Calculated properties

crystal & case & functional & remark & lowest-energy charge state throughout the 4H-SiC gap [e] \\
\hline
Al_Si + H near the 4H-SiC/SiO$_2$ interface (polar faces) & d = 5.9 Å into 4H-SiC, interface 1: SiO$_2$/Si-face 4H-SiC(0001) & HISS & one site in one model; shallow levels aren't counted & 0.00 \\